AgInS2 (space group P3m1), on the lattice of AgInSe2 | r2SCAN meta-GGA (remark: doubtful: a control may not isolate what it is meant to, or may not be quite as described) | mean distance from the S site to its 4 nearest neighbours: 2.656 Å
MgCdHg$_{2}$S$_{4}$ (space group Cm) | r2SCAN meta-GGA | mean distance from the S site to its 4 nearest neighbours: 2.533 Å
MgCdZnS$_{3}$ (space group Cm) | r2SCAN meta-GGA | mean distance from the S site to its 4 nearest neighbours: 2.445 Å